monoclinic CoGe by BEEF-vdW => volume 13.5 Å³/atom
Ag3NbSe2Te2 (space group Cmm2), neutral Nb interstitial, 32-atom cell, from the pure elements by N12 (remark: doubtful: it includes the strain energy of another functional's geometry) => formation energy 1.43 eV
HgZn2Te3 (space group Cm) by DFT-HSE06 => calculated widest gap near the Fermi level 1.304 eV, calculated gap between filled and empty levels 1.304 eV
Sc4Ir2Rh (10-11) surface (space group R-3m, rhombohedral), film thickness 7.6 Å by v2-sregTM => calculated band gap 0.00 eV
Ti3Ir2NiInAl2 (space group Amm2), (010) surface, 6.2 Å film by TASK => work function 4.01 eV
CaMgGa3 (space group I-4m2) by r²SCAN+D4 => density of states within about 0.2 eV of the Fermi level 0.217 states/eV per atom
β-Al2TiO5 (space group Cmcm), S substituting for O (next to 2 Al and 1 Ti), 1 in 30 by r²SCAN+rVV10 => substitution energy 4.84 eV
wurtz-kesterite Ag2FeSiS4 by DFT-r2SCAN => lattice constant a 6.436 Å, lattice constant b 6.608 Å, lattice constant c 10.09 Å
InGa6P2N2Sb3 (space group Cm, monoclinic) by PET-OMat-S (machine-learned potential) (remark: doubtful: the cell and its end members may not have kept one structure) => energy of mixing from InGa6P4Sb3 and InGa6N4Sb3 in the Cm structure 49.81 meV/atom
HfCo4As2 (100) surface (space group P4_2/mnm, tetragonal), film thickness 3.5 Å by DFT-HSE06 => density of states within about 0.2 eV of the Fermi level 0.283 states/eV per atom, spin polarisation near the Fermi level 23.57 %, largest spin moment on one atom 1.925 μB
BaPt2CuAu2 (space group Cccm, orthorhombic) by r²SCAN+SOC => volume 19.8 Å³/atom
Sn2Ge4Te5S (space group Pm, monoclinic) by DFT-PBEsol => energy of mixing from SnGe2Te3 and SnGe2S3 in the P21/m structure 2.883 meV/atom